{"formula": "rhombohedral Sb", "sg": "R-3m", "xc": "r2SCAN meta-GGA", "remark": "doubtful: the k-mesh, or the interpolation on it, may be too coarse", "density of states within about 0.2 eV of the Fermi energy [states/eV per atom]": 0.052}
{"formula": "ZrAuGa", "sg": "#186", "xc": "r2SCAN meta-GGA", "density of states within about 0.2 eV of the Fermi energy [states/eV per atom]": 0.284, "direction-averaged ωp [eV]": 2.303, "basal-plane Drude plasma energy ħω_p [eV]": 2.485, "intraband plasma energy for polarisation parallel to the c axis [eV]": 1.886, "mean ρ0 × λ over crystal directions [10⁻¹⁶ Ω m²]": 37.28, "ρ0λ within the basal plane [10⁻¹⁶ Ω m²]": 37.81}
{"formula": "Cu3Si", "sg": "Cmmm", "xc": "DFT (PBEsol)", "density of states within about 0.2 eV of the Fermi energy [states/eV per atom]": 0.270, "average vF [10⁵ m/s]": 9.222, "direction-averaged ωp [eV]": 7.753, "mean ρ0 × λ over crystal directions [10⁻¹⁶ Ω m²]": 8.275}
{"formula": "Ca2GaAl", "sg": "#63", "xc": "r2SCAN meta-GGA", "density of states within about 0.2 eV of the Fermi energy [states/eV per atom]": 0.574}
{"formula": "HfCoGe2", "sg": "P4/nmm", "case": "+4.5% biaxial strain in the (110) plane", "xc": "mBEEF", "density of states within about 0.2 eV of the Fermi energy [states/eV per atom]": 0.435}
{"formula": "TaWSe3Te", "sg": "#156", "case": "+3% shear deformation between [0001] and [1-100]", "xc": "DFT-LDA", "density of states within about 0.2 eV of the Fermi energy [states/eV per atom]": 0.682, "energy difference ΔE with respect to the unstrained lattice [meV/atom]": 0.789, "shear stress τ [GPa]": 0.361}
{"formula": "Cu3AuSn2", "sg": "P-3m1", "xc": "DFT-LDA", "density of states within about 0.2 eV of the Fermi energy [states/eV per atom]": 0.336}
{"formula": "TiCoAgCu", "sg": "#99", "case": "at 2 gigapascals", "xc": "r2SCAN+rVV10", "density of states within about 0.2 eV of the Fermi energy [states/eV per atom]": 0.858, "average vF [10⁵ m/s]": 2.373}
{"formula": "Zr2ZnGa", "sg": "#123", "xc": "DFT (PBEsol)", "density of states within about 0.2 eV of the Fermi energy [states/eV per atom]": 0.765, "average vF [10⁵ m/s]": 3.430, "Voigt–Reuss–Hill shear modulus [GPa]": 43.77, "E_Hill [GPa]": 116.4, "single-crystal elastic constant C11 [GPa]": 139.7, "single-crystal elastic constant C12 [GPa]": 103.2}
{"formula": "HfPd2Cu", "sg": "#139", "xc": "LDA (VWN)", "density of states within about 0.2 eV of the Fermi energy [states/eV per atom]": 0.372, "average vF [10⁵ m/s]": 5.425}
{"formula": "CSi5", "sg": "#44", "xc": "DFT-LDA", "density of states within about 0.2 eV of the Fermi energy [states/eV per atom]": 0.065}
{"formula": "NbCoGa2", "sg": "#123", "xc": "PBEsol+SOC", "density of states within about 0.2 eV of the Fermi energy [states/eV per atom]": 0.492, "maximum site-projected spin moment [Bohr magnetons]": 0.405, "largest orbital moment magnitude on any atom [Bohr magnetons]": 0.020}